Calculated properties

Task: estimate the MACE-MPA-0 (machine-learned potential) result for HfZrSn in Pnma.
Answer: Voigt–Reuss–Hill shear modulus 37.48 GPa, E_VRH 100.5 GPa, νH 0.341, polycrystalline longitudinal sound velocity 3.996 km/s, aggregate shear-wave velocity VS 1.965 km/s and θD from the mean sound velocity 233.9 K

Task: estimate the PBEsol result for trigonal La1 Mn1 O6 Sb1 in P312.
Answer: cell volume per atom 13.1 A^3/atom

Task: estimate the r2SCAN result for a (11-20) slab of trigonal Al2 C2 Ti3 W1 in P3m1 (film thickness 6.0 Å).
Answer: electronic DOS in a window of about ±0.2 eV centered on the Fermi energy 0.561 states/eV per atom

Task: estimate the HSE12s result for a (10-10) slab of trigonal Mo6 Ta2 Ti1 in P-31m (film thickness 13.3 Å) (remark: doubtful: it includes the strain energy of another functional's geometry).
Answer: surface energy per unit area 3.10 J/m²

Task: estimate the PET-OMAD-S (machine-learned potential) result for monoclinic C4 Hf1 Mo1 Ti2 in C2/m.
Answer: cell volume per atom 10.5 A^3/atom

Q: What does MACE-MPA-0 (machine-learned potential) give for a neutral O vacancy (V_{O}) (3-fold site) in rhombohedral Ba1 Ca1 O8 Ru2 in R-3 (36 atoms per supercell, pure elements as reference)?
A: The defect formation energy is 2.25 eV.

Task: estimate the optB86b-vdW result for L12 Fe3Ni in Pm-3m.
Answer: total magnetic moment per atom 1.57 μB per atom

Task: estimate the HSE06 result for a (11-20) slab of trigonal In1 Sn2 Te3 in P-3m1 (film thickness 8.8 Å).
Answer: computed smallest valence-to-conduction band gap at the same k-point 0.827 eV